formula & symmetry & system & theory & remark & top optical phonon [cm-1] \\
\hline
Sb$_2$Se$_2$Te & - & freestanding sheet & PET-OMAD-S (machine-learned potential) & without LO-TO splitting & 199 \\
Sr$_2$CdMoS$_6$ & I4/m & - & PET-OMat-S (machine-learned potential) & without LO-TO splitting & 368 \\